DFT results

Formula  Space group  System  Method  Remark  Result
a free-standing (-101) film of 7 cation layers cut from monoclinic (P21/c) HfO2  -  bare  r2SCAN+rVV10  not checked against measurements  surface stress along the cell's 5.18 Å edge (positive if tensile) -2.28 N/m; surface stress perpendicular to the cell's 5.18 Å edge (positive if tensile) 5.33 N/m; magnitude of the shear surface stress along the cell's 5.18 Å edge 0.14 N/m
amorphous In-Ga-Zn oxide (In:Ga:Zn = 2:1:2)  -  O atom (bonded to 2 In and 2 Ga at 1.92 to 2.44 Å), defect-free, quenched sample 1  LAK on r2SCAN geometries  such values missed their lab check; a learned potential made the glass  quadrupole coupling C_Q of ¹⁷O 2.55 MHz
gas-phase reaction Hf(OMe)3(OtBu) → Hf(OH)(OMe)3 + Me2C=CH2  -  -  transition-state theory on ωB97M-V//PBE0-D3(BJ)  not checked against measurements  log10 of the high-pressure rate constant in s⁻¹ (200 °C) -14.8; log10 of the high-pressure rate constant in s⁻¹ (300 °C) -9.8; log10 of the high-pressure rate constant in s⁻¹ (400 °C) -6.3
free-standing (10-11) film of 2 cation layers cut from hexagonal (P-3m1) La2O3  -  clean slab, indexed to a 3.9 × 3.9 × 6.1 Å bulk cell  PBEsol on r2SCAN+rVV10 geometries  not checked against measurements; the film left that phase as it relaxed, and what it became depends on the search  excess energy per surface area (mean of both faces, relative to the crystal) 0.690 J/m²; energy relative to the bulk hexagonal (P-3m1) phase 588.8 meV per cation; magnitude of the difference between its faces' vacuum levels 0.00 eV
In dangling bond (back-bonded to two P and one O) near the Al2O3/In-terminated InP(001) interface  -  0.5 Å into the InP from interface 1, the upper cation-terminated (001) face of InP against Al2O3, total charge +1, reaction: In-H + H on an anion → bare In + H2  r²SCAN  one path at one site in one model; an end point may not be fully relaxed; only H's modes are counted; not checked against measurements  zero-point correction to the forward barrier (with hydrogen) -0.107 eV; zero-point correction to the forward barrier (with deuterium) -0.076 eV; zero-point correction to the reverse barrier (with hydrogen) 0.037 eV; zero-point correction to the reverse barrier (with deuterium) 0.026 eV; zero-point correction to the reaction energy (with hydrogen) -0.143 eV; zero-point correction to the reaction energy (with deuterium) -0.101 eV
third transition state for Y–O bond cleavage in Y(OH)2(H2O)-OY(OH)2(H2O) (Y2O3 cluster model) by H3PO4 in water  -  3 further explicit waters, etchant at 1 mol/L, a path on which the metal first binds the new group; at this point: Y-O forms  ωB97M-V/SMD//B3LYP-D4  -  Y-O Wiberg bond order (bond to the leaving group) 0.45; intrinsic atomic orbital charge on the central Y 1.47 e; intrinsic atomic orbital charge on the leaving O -0.83 e; Y-O Wiberg bond order (forming bond) 0.10
non-crystalline SiO2 with 4.1 surface OH groups per square nanometer  -  NH3 adsorbed on a full inhibitor layer of bis(dimethylamino)dimethylsilane (bound by SiMe2(NMe2)2 + H* → SiC4H12N* + C2H7N; 2.1 per nm²), supercell area of 1.45 nm²  r2SCAN+rVV10  one patch of a glass that a learned potential made; the slab has a lower form  shortest distance from the molecule's N to the surface's H 1.61 Å; net Bader charge of the adsorbed molecule 0.07 e
the aqueous cleavage of the Ge-H bond of GeH(GeH3)2-H (a cluster model of germanium) by water  -  1 further explicit water, in pure water, direct path with no adduct  ωB97M-V/SMD//B3LYP-D4  this method missed its lab check; the change with temperature is unreliable; ωB97M-V's barriers for Ge and SiGe are far above those from measured etch rates  Gibbs energy barrier at 80 °C (largest rise from the reactants or any minimum reached first) 219.5 kJ/mol; log10 of the Eyring rate per bond in s⁻¹ (80 °C, in pure water) -19.6; Gibbs energy barrier at 160 °C (largest rise from the reactants or any minimum reached first) 230.4 kJ/mol; log10 of the Eyring rate per bond in s⁻¹ (160 °C, in pure water) -14.8
hydrogen at the coincidence interface joining Rh(111) to bcc Ta(110)  -  minimum-energy site, one solute / 0.75 nm², 6:5 surface supercell match, θ = 19.5°, Ta strains -0.4% and -2.4%  r²SCAN  an idealized interface, with no sites tried inside the Ta  shortest H-Rh distance from the solute 1.81 Å; shortest H-Ta distance from the solute 2.09 Å; Bader charge of the H solute -0.35 e; Voronoi volume of the H solute 8.9 Å³
Re  P63/mmc  Ni in solid solution  PBEsol on r2SCAN geometries  the same calculation in r2SCAN missed its lab check on differences between solutes  equilibrium activation energy of diffusion by vacancies, from its most stable site 5.34 eV
the aqueous cleavage of the Si-O bond of Si(OH)F2-OSi(OH)3 (a cluster model of SiO2) by water  -  3 further explicit waters, in pure water, associative path  PBE0-D3(BJ)/SMD//B3LYP-D4  this method missed its lab check  Gibbs energy of the reactant complex relative to the separated reactants (25 °C) -11.3 kJ/mol; Gibbs energy of the first transition state relative to the separated reactants (Si-O forms, 25 °C) 27.5 kJ/mol; Gibbs energy of the first intermediate relative to the separated reactants (adduct, 25 °C) 16.1 kJ/mol; Gibbs energy of the second transition state relative to the separated reactants (H transfer, 25 °C) 22.4 kJ/mol; Gibbs energy of the second intermediate relative to the separated reactants (adduct, 25 °C) 19.6 kJ/mol; Gibbs energy of the third transition state relative to the separated reactants (H transfer, 25 °C) 34.3 kJ/mol
lanthanum and fluorine co-doped monoclinic Hf0.5Zr0.5O2 (P21/c) with cation-site and anion-site dopant fractions of 12.5% and 6.25% respectively  -  relaxed lattice parameters and positions (zero stress), one Hf14Zr14La4O60F4 SQS, no configurational averaging  r2SCAN+rVV10  -  mean Bader charge of La 2.17 e; mean Bader charge of Hf 2.72 e; mean Bader charge of Zr 2.68 e; mean Bader charge of O -1.35 e; mean Bader charge of F -0.81 e
gas-phase reaction Se(OiPr)2 + NH3 → Se(NH2)(OiPr) + iPrOH  -  -  ωB97M(2)//PBE0-D3(BJ)  not checked against measurements  reaction enthalpy at 298 K 3.0 kJ/mol
amorphous InGaZnO4 of low density (5.53 g/cm³)  -  O atom (bonded to 3 Ga at 1.82 to 2.10 Å), defect-free, quenched sample 1  LAK on r2SCAN geometries  such values missed their lab check; a learned potential made the glass  quadrupole coupling C_Q of ¹⁷O 4.89 MHz
W5Si3  I4/mcm  silicon-on-tungsten-site plus tungsten monovacancy pair  r²SCAN  not checked against measurements  binding energy (positive if they attract) (W vacancy and Si on W's site) -0.44 eV
zinc-blende AlSb  -  vacant Sb lattice site, q = +3, without phonon-carrier scattering  HSE06 (partly with r2SCAN force constants) + T-matrix and Boltzmann transport  the same calculation in r2SCAN missed its lab check on dopants that give free carriers; the defect's scattering is probably a little low; rough, as it's largely extrapolated to long waves; a lower structure may have been missed; this charge state may not be the stable one  lattice thermal conductivity at 300 K (1e21 defects/cm³) 4.07 W/(m K)